crystal	symmetry	system	method	remark	result
AlRh₄	No. 87	-	PBEsol	-	density of states within about 0.2 eV of the Fermi level 0.982 states/eV per atom
N₂TeU₂	No. 139	(101) face, 7.3 Å slab	r2SCAN	-	density of states within about 0.2 eV of the Fermi level 0.474 states/eV per atom; spin polarisation near the Fermi level 100 %; largest spin moment on one atom 2.051 μB
Al₅Rh₄Ru	No. 123	(110) face, 8.4 Å slab	PBEsol	-	density of states within about 0.2 eV of the Fermi level 0.545 states/eV per atom
GaIn₈Mg₆	No. 148	(0001) face, 12.2 Å slab	PBEsol	doubtful	density of states within about 0.2 eV of the Fermi level 0.357 states/eV per atom